Computed values

rev-vdW-DF2 predicts that a layer of atomic N on the Si/Ti-terminated TiSi(210) surface (axes b < c < a, 10.3 N atoms/nm²) (remark: this method missed its lab check on pure metals; the layer reconstructs the surface, and other reconstructions may be lower; metastable, as a structure with one of the layer's atoms under the surface lies lower) has a mean adsorption energy per adsorbed N atom with respect to gaseous NH3 minus 3/2 H2, negative = exothermic of -0.22 eV. BEEF-vdW on rescaled rev-vdW-DF2 geometries gives a layer of N adatoms on the stepped Ru(10-15) face (4.9 N atoms/nm²) (remark: the same calculation in rev-vdW-DF2 missed its lab check on pure metals) a mean adsorption energy per adsorbed N atom with respect to gaseous NH3 minus 3/2 H2, negative = exothermic of 0.08 eV.